With HSE06 hybrid DFT, we obtain for monoclinic HgCN2 (P21/c) a computed widest gap near the Fermi level of 3.233 eV and a computed gap between filled and empty levels of 3.233 eV.

Calculations on a neutral Ga-on-Pt antisite in Pt3GaO8 (R-3m) (24-atom cell) with r²SCAN+D3(BJ) yield a density of states within about 0.4 eV of the Fermi level of 0.651 states/eV per atom.

With DFT (PBEsol), we obtain for Mg2ZnBN3 (I4/mmm) a density of states within about 0.4 eV of the Fermi level of 0.121 states/eV per atom and an energy of mixing from Mg3BN3 and Zn3BN3 in the P4/mmm structure of -17.89 meV/atom.

Calculations on a two-dimensional crystal of rhombohedral PtS2 (R-3m) (1-layer slab) with rev-vdW-DF2 (remark: doubtful) yield a hole mass (harmonic mean over directions) of 0.796 m_e.

Calculations on Au substituting for Cu in Nb2Ni9Cu (P4/mmm) (1 in 4) with DFT (PBEsol) yield a substitution energy of 0.22 eV.

With HSE06 hybrid DFT, we obtain for a neutral Ag vacancy (5-fold site) in Sr2Ag3AlSn4 (P-4m2) (30-atom cell) a density of states within about 0.4 eV of the Fermi level of 0.264 states/eV per atom.

Calculations on neutral H in an interstitial position in orthorhombic Ta2MoVS8 (Pmm2) (24-atom simulation cell) with HSE06+D3(BJ) yield a density of states within about 0.4 eV of the Fermi level of 0.208 states/eV per atom, a spin polarisation near the Fermi level of -26.07 %, a net spin moment of the cell of 3.619 μB and a largest spin moment on one atom of 1.212 μB.

With r2SCAN meta-GGA, we obtain for the tetragonal Nb5Ru3 (110) surface (P4/mmm) (film 4.5 angstroms in thickness) a work function of 4.25 eV.

With PET-OMat-S+D3(BJ) (machine-learned potential), we obtain for a two-dimensional crystal of monoclinic SnPtS2Se2 (C2/m) (1-layer slab) a formation energy of -0.34 eV per atom.

Calculations on the tetragonal MgZn2WN4 (100) surface (I-42m) (film 4.7 angstroms in thickness) with HISS yield a computed smallest direct gap of 1.591 eV.

With DFT (PBEsol), we obtain for a neutral Hf vacancy (site 2 of 4) in rhombohedral Hf4NbCN4 (R3m) (relative to the pure elements, supercell of 30 atoms) (remark: doubtful: it relaxed to a cell whose proportions differ from the given one's by over 8%) a formation energy of 4.17 eV.

Calculations on the tetragonal Zr4PtGa (101) surface (P4/mcc) (film 4.2 angstroms in thickness) with r2SCAN meta-GGA yield a density of states within about 0.2 eV of the Fermi level of 1.054 states/eV per atom.

With HSE06 hybrid DFT, we obtain for the (11-20) surface of Ta2VO6 (P-31m) (5.2 Å film) an ionization energy of 4.80 eV.

Calculations on the trigonal KFeMo2O8 (10-10) surface (P-3m1) (film 9.8 angstroms in thickness) with vdW-DF2 yield a computed band gap of 0.77 eV.

With r2SCAN meta-GGA, we obtain for tetragonal LaIr2Ge2 (P4/nmm) a volume of 18.7 Å³ per atom.

With DFT (PBEsol), we obtain for K2TaNbO6 (Fm-3m) a volume of 12.7 Å³ per atom.